DFT results

Ba3Ga2Sb4 (No. 12) / HSE06 + SOC / intrinsic thermopower at room temperature: -8 μV K⁻¹ / intrinsic thermopower at 900 K: 0 μV K⁻¹
SrPdPtAl5 (Imm2) / r2SCAN / asymmetry parameter η of the Pd EFG tensor: 0.08
Zn2Mn(PO4)2 (No. 2) / r²SCAN + SOC / MCA constant: 0.0069 MJ/m³ / magnetic anisotropy energy (MAE): 0.0064 meV per magnetic atom
Ni2AuAl (No. 59) / r2SCAN / Au quadrupolar coupling magnitude: 74.8 MHz / highest Au NQR frequency: 39.0 MHz
orthorhombic-I hafnium oxide (No. 61), substitutional Nb impurity at the Hf site, in the growth that favours it most / r²SCAN with HSE06 band edges / defect formation energy at mid-gap: -0.47 eV
Pd8AuTe2 (No. 12), 197Au Mössbauer spectrum / r2SCAN / QS(Au): -0.44 mm/s / principal component of the electric field gradient at the gold site: -4.11 ×10²¹ V/m² / asymmetry parameter η of the Au EFG tensor: 0.35
monoclinic ZrO2 (P21/c), Si on Zr's site next to Sr on Zr's site / HSE06 (remark: some electrons of Si_Zr(-2) may be the host's own; a level of Si_Zr–Sr_Zr may be missing) / E_bind (Fermi level at the conduction band minimum, positive = bound): -0.06 eV
BaGaCr2O8 (No. 147) / HSE06 / largest absolute integrated magnetization in any Cr atomic sphere: 0.78 μB
Y2MgMnO6 (No. 12) / r²SCAN + SOC / m_orb(Mn) for M ∥ [0.03 1 0.20]: -0.015 μB / m_orb(Mn) for M ∥ [0.73 −0.10 1]: -0.014 μB
Mg3Ir (No. 194) / r2SCAN / principal component of the electric field gradient at the iridium site: -3.46 ×10²¹ V/m² / asymmetry parameter η of the Ir EFG tensor: 0.00 / Ir quadrupolar coupling magnitude: 68.2 MHz / highest Ir NQR frequency: 34.1 MHz
CaGe4O9 (C2), Ge vacancy, site 4c at 0.22 0.29 0.32 / r²SCAN with HSE06 band edges (remark: further charges may be stable) / E(+4/+3) - E_VBM: 0.72 eV / E_CBM - E(+4/+3): 4.45 eV
Ba3Ge2 (P4/mbm) / r2SCAN / unscreened plasma frequency: 2.14 eV / root mean square (RMS) electron velocity on the Fermi surface: 3.02 ×10⁵ m/s / product of resistivity and mean free path: 34.7 ×10⁻¹⁶ Ω m² / lowest plasma frequency ωp: 1.52 eV / largest intraband plasma frequency: 2.39 eV / resistivity–mean free path product along the best axis: 29.0 ×10⁻¹⁶ Ω m²
La4Zr3O12 (No. 1), substitutional Nb impurity at the Zr site, site 1a at 0.72 0.41 0.88 / r²SCAN with HSE06 band edges / FWHM at room temperature of the luminescence from hole capture by a centre of charge 0: 0.68 eV
ZnBe3O4 (No. 121) / r2SCAN / Kurtz–Perry effective second-harmonic generation coefficient dKP: 0.12 pm/V / d_max for E(2ω) ∥ E(ω): 0.16 pm/V / nonlinear optical Miller delta δM: 0.010 pm/V
Ca3EuBr8 (No. 166) / r²SCAN+U / T_Curie: 5.2 K / mean-field estimate of the ordering temperature: 11 K / paramagnetic Curie temperature θp: 11 K / magnon bandwidth: 1.2 meV
potassium hexabromoosmate (No. 139), 189Os Mössbauer spectrum / r²SCAN+rVV10 / electric quadrupole interaction parameter eQV_zz for osmium: 23.65 mm/s / principal component of the electric field gradient at the osmium site: 33.2 ×10²¹ V/m² / asymmetry parameter η of the Os EFG tensor: 0.00